First-principles data

Calculations on an O-for-N substitution (next to 6 V) in V2Ti2CN3 [R-3m, rhombohedral] (1 out of 12) with HSE06 yield an electronic DOS in a window of about ±0.4 eV centered on the Fermi energy of 0.271 states/eV per atom.
With r2SCAN, we obtain for a Cd-for-In substitution in InSc2Mg [Cmcm, orthorhombic] (1 out of 12) an electronic DOS in a window of about ±0.4 eV centered on the Fermi energy of 0.732 states/eV per atom.
With vdW-DF-cx, we obtain for Pd6Sc3In2Y [Immm, orthorhombic] an electronic DOS in a window of about ±0.4 eV centered on the Fermi energy of 0.574 states/eV per atom.
With r2SCAN, we obtain for a neutral Ti vacancy (13-fold site) in Ti3IrCo2 [P4/mmm] (24-atom cell) an electronic DOS in a window of about ±0.4 eV centered on the Fermi energy of 0.594 states/eV per atom, a near-E_F spin polarization of 49.22 % and a highest spin magnetic moment among all atomic sites of 1.415 μB.
Calculations on Bi substituting for Si in Sr3Pd7Si2 [C2/m] (1 in 6) with BEEF-vdW yield an electronic DOS in a window of about ±0.4 eV centered on the Fermi energy of 0.398 states/eV per atom.
With OFR2, we obtain for Pt3Mo [P63/mmc, hexagonal] an electronic DOS in a window of about ±0.4 eV centered on the Fermi energy of 0.790 states/eV per atom.
Calculations on magnetite (iron(II,III) oxide) [Fd-3m, cubic] with HSEsol yield an electronic DOS in a window of about ±0.4 eV centered on the Fermi energy of 0.213 states/eV per atom, a near-E_F spin polarization of -100 % and a highest spin magnetic moment among all atomic sites of 4.000 μB. Experimentally, Fe3O4 (Fd-3m) has an ordered moment of 3.82 μB (single crystal, for Fe, 298 K, A (tetrahedral) site, 1.2% Ti, room temperature uncertain).
Calculations on a Ru-for-Ti substitution in AlB2-type titanium diboride [P6/mmm, hexagonal] (1 out of 8) with OFR2 yield an electronic DOS in a window of about ±0.4 eV centered on the Fermi energy of 0.252 states/eV per atom.
With r2SCAN, we obtain for Ge substituting for Al (site 1 of 3) in Rh6NiAl5 [Cmmm] (1 in 15) an electronic DOS in a window of about ±0.4 eV centered on the Fermi energy of 0.346 states/eV per atom, a near-E_F spin polarization of -40.47 %, a total spin moment m_s of the cell of 4.173 μB and a highest spin magnetic moment among all atomic sites of 1.000 μB.
With BEEF-vdW, we obtain for AuAsTe [P-1, triclinic] an electronic DOS in a window of about ±0.4 eV centered on the Fermi energy of 0.362 states/eV per atom.
With optPBE-vdW, we obtain for a Sb-for-Pd substitution in δ-Al3Pd2 [P-3m1, trigonal] (1 out of 12) an electronic DOS in a window of about ±0.4 eV centered on the Fermi energy of 0.248 states/eV per atom.
Calculations on a neutral Pd-on-In antisite in RhPdIn2 [P4/mmm] (32-atom cell) with r2SCAN yield an electronic DOS in a window of about ±0.4 eV centered on the Fermi energy of 0.417 states/eV per atom.
Calculations on Ta2ScK3O9 [P-3m1, trigonal] with vdW-DF3-opt2 yield an electronic DOS in a window of about ±0.4 eV centered on the Fermi energy of 0.572 states/eV per atom.
Calculations on Ti6Ta2Si5Ge3 [Pm, monoclinic] with r2SCAN yield an electronic DOS in a window of about ±0.4 eV centered on the Fermi energy of 0.540 states/eV per atom.
Calculations on a neutral Ni vacancy in NiIr9V2 [P4/mmm, tetragonal] (48 atoms/cell) with r2SCAN yield an electronic DOS in a window of about ±0.4 eV centered on the Fermi energy of 0.838 states/eV per atom.
With HSE06, we obtain for AlY3N [Cmcm, orthorhombic] an electronic DOS in a window of about ±0.4 eV centered on the Fermi energy of 0.549 states/eV per atom.